We ran r²SCAN+D3(BJ) on the neutral Cl vacancy (V_Cl) in ScHCl (space group R-3m, rhombohedral) (24-atom supercell) and found that its DOS near E_F (about ±0.4 eV) is 0.200 states/eV per atom.